- wurtzite GaN in P63mc, Zn on Ga's site next to interstitial H, charge 0: r²SCAN Q_N (Bader, single atom at r = 1.9 Å from the defect centre) -1.45 e, q_Bader(N) averaged over 3 atoms 2.2 Å from the defect center -1.60 e, q_Bader(Ga) averaged over 3 atoms 3.0 Å from the defect center 1.62 e, q_Bader(Ga) averaged over 3 atoms 3.2 Å from the defect center 1.62 e, q_Bader(Ga) averaged over 3 atoms 3.5 Å from the defect center 1.60 e, Q_N (Bader, single atom at r = 3.5 Å from the defect centre) -1.63 e
- BOC(CH₃)(CHC(CH₃)(O))* → acac* + B* on the Cu(111) surface, acac: acetylacetonate: r²SCAN+rVV10//rev-vdW-DF2 (remark: not checked against measurements) reaction energy for separately adsorbed reactants and products 1.46 eV
- amorphous InGaZnO₄ with a low mass density of 5.53 g cm⁻³, O atom (neighbours Ga at 1.86 Å (which has 4 O), In at 2.07 Å (4 O), In at 2.23 Å (6 O); 2.83 Å from the defect) at an O vacancy (charge +1; the missing O was bonded to 1 In, 1 Ga and 2 Zn; nearest metals Ga at 1.8 Å, Zn at 2.0 Å, In at 2.3 Å, Zn at 2.6 Å and Ga at 3.5 Å): r²SCAN (remark: not checked against measurements; a learned potential made the glass; this form is never the stable one in HSE06) A_iso(¹⁷O) -63.8 MHz, smallest-magnitude ¹⁷O A-tensor principal component -51.9 MHz, ¹⁷O hyperfine tensor eigenvalue of second-largest magnitude -52.3 MHz, largest-magnitude ¹⁷O A-tensor principal component -87.2 MHz
- amorphous oxide with a metal composition of In:Ga:Zn = 1:2:1, O atom (bonded to 1 In, 2 Ga and 1 Zn; 2.86 Å from the defect) at an O vacancy (charge +2; the missing O was bonded to 2 Ga and 1 Zn; nearest metals Zn at 2.2 Å, Ga at 2.3 Å, Ga at 2.6 Å, Zn at 3.3 Å and Zn at 3.5 Å): LAK on r²SCAN geometries (remark: such values missed their lab check; a learned potential made the glass) ¹⁷O quadrupolar coupling constant C_Q -2.14 MHz